Computed values

ordered Ga0.875Al0.125As in F-43m, Bi on the Ga site (Bi_Ga), an ordered alloy, on the 4a site with 4 As neighbours at a mean 2.46 Å by r2SCAN with HSE06 band edges (remark: a charge may not be stable) → highest thermodynamically stable charge state 2 e